r²SCAN+rVV10 predicts that the •Si≡Si3 defect near the HfSiO4/Si(001) interface (0.6 Å into the Si from interface 1, the upper (001) face of Si against HfSiO4, total charge 0, reaction: Si-H + H2O → Si-OH + H2) (remark: one path at one site in one model; not checked against measurements) has an activation energy of the forward reaction of 2.03 eV, an activation energy for the reverse reaction, Ea,r of 1.39 eV and an energy difference between final and initial states, E_f − Ei of 0.64 eV.